First-principles data

With binary-encounter-Bethe (BEB) theory on G0W0 levels//ωB97X-D3(BJ), we obtain for gaseous TaF(NH2) (name: amidofluorotantalum) (remark: not checked against measurements; a ground state's spin is unsure) a total electron-impact ionization cross section at the peak of 9.94 Å² and an electron energy at which the ionization cross section peaks of 70 eV.